1. BaCa2Zn (Immm): DFT-r2SCAN ΔEf -0.1 eV atom⁻¹
2. Co2Pd (P-3m1, No. 164): DFT-r2SCAN ΔEf 0.1 eV atom⁻¹
3. Ca2MgZn4Al3 (P-4m2, No. 115): DFT-r2SCAN ΔEf -0.2 eV atom⁻¹
4. RbPbScBr6 (P-31c, No. 163): r²SCAN+rVV10 ΔEf -1.6 eV atom⁻¹
5. Li3V(PO4)2 (P-1, No. 2): r²SCAN+U ΔEf -2.6 eV atom⁻¹
6. Cs2CeTe3O12 (R-3m, No. 166): DFT-r2SCAN ΔEf -1.7 eV atom⁻¹
7. Cs2SrCaBr6 (Fm-3m): r²SCAN+rVV10 ΔEf -2.3 eV atom⁻¹
8. SrNi4As3 (P4/mmm, No. 123): DFT-r2SCAN ΔEf -0.5 eV atom⁻¹
9. YInTeO6 (P312): DFT-r2SCAN ΔEf -2.1 eV atom⁻¹
10. LaPd5P2 (Immm, No. 71): DFT-r2SCAN ΔEf -0.8 eV atom⁻¹
11. Mg4CoZn (I4/mcm, No. 140): DFT-r2SCAN ΔEf 0.1 eV atom⁻¹
12. Ba3IrIn3 (C2/m, No. 12): DFT-r2SCAN ΔEf -0.5 eV atom⁻¹
13. Ba2(HF2)(PF6)F2 (P-1, No. 2): DFT-r2SCAN ΔEf -3.3 eV atom⁻¹
14. YAu6Al (C2/m, No. 12): DFT-r2SCAN ΔEf -0.5 eV atom⁻¹
15. Sr2IrO4 (distrontium iridium tetroxide) (I4/mmm, No. 139): DFT-r2SCAN ΔEf -2.2 eV atom⁻¹
16. VAtO5 (Cc, No. 9): r²SCAN+rVV10 ΔEf -1.4 eV atom⁻¹
17. Rb2SnF8 (C2/m, No. 12): DFT-r2SCAN ΔEf -2.4 eV atom⁻¹
18. PdCrS2 (P6_3/mmc, No. 194): DFT-r2SCAN ΔEf -0.6 eV atom⁻¹
19. TlMgTeI (P3m1, No. 156): r²SCAN+rVV10 ΔEf -0.8 eV atom⁻¹
20. VFe (Pm-3m): DFT-r2SCAN ΔEf -0.1 eV atom⁻¹
21. NiTi4Te8 (C2/m, No. 12): r²SCAN+rVV10 ΔEf -0.7 eV atom⁻¹
22. Na2Li2SeS (P4mm): DFT-r2SCAN ΔEf -1.4 eV atom⁻¹
23. CsAuI2Cl (I4/mmm, No. 139): r²SCAN+rVV10 ΔEf -1.0 eV atom⁻¹
24. Ce3ThPu2N6 (C2/m, No. 12): DFT-r2SCAN ΔEf -1.7 eV atom⁻¹